Calculated properties

At the hybrid DFT (HSE06) level, Sc substituting for Hf neighboring N substituting for O in m-HfO2 (charge +1, spin 1/2, on the O site with 3 Hf at a mean 2.08 Å, about C1 symmetry, nucleus: Sc with 6 O at 2.05 to 2.26 Å and 1 N at 2.13 Å, part of the defect, 2.13 Å from the atom with the most spin) (remark: transition-metal guests' couplings missed their lab check) shows a smallest-magnitude principal value of the ⁴⁵Sc hyperfine tensor of -2.88 MHz, an eigenvalue of the hyperfine matrix A(⁴⁵Sc) with the middle absolute value of -6.52 MHz, a ⁴⁵Sc A-tensor principal component of largest magnitude of -8.14 MHz and a core spin-polarisation part of the isotropic HFCC of scandium-45 of 1.07 MHz.

At the hybrid DFT (HSE06) level, Fe on Ga's site next to Sc on Ga's site in wurtzite GaN (space group P63mc) (charge 0, spin 5/2, about C1 symmetry, nucleus: Sc with 4 N at 2.05 to 2.07 Å, part of the defect, 3.21 Å from the atom with the most spin) (remark: transition-metal guests' couplings missed their lab check) shows a smallest-magnitude principal value of the ⁴⁵Sc hyperfine tensor of 2.76 MHz, an eigenvalue of the hyperfine matrix A(⁴⁵Sc) with the middle absolute value of 4.07 MHz, a ⁴⁵Sc A-tensor principal component of largest magnitude of 4.59 MHz and a core spin-polarisation part of the isotropic HFCC of scandium-45 of -0.53 MHz.

According to hybrid DFT (HSE06), Sc substituting for Hf in ZrHfO4 (space group #7) (polar orthorhombic phase, Hf and Zr in alternate (001) planes, charge 0, spin 1/2, about C1 symmetry, nucleus: Sc with 7 O at 2.11 to 2.32 Å, part of the defect, 2.16 Å from the atom with the most spin) (remark: transition-metal guests' couplings missed their lab check; a lower, rearranged state exists) has a smallest-magnitude principal value of the ⁴⁵Sc hyperfine tensor of -14.3 MHz, an eigenvalue of the hyperfine matrix A(⁴⁵Sc) with the middle absolute value of -14.6 MHz, a ⁴⁵Sc A-tensor principal component of largest magnitude of -15.3 MHz and a core spin-polarisation part of the isotropic HFCC of scandium-45 of 1.47 MHz.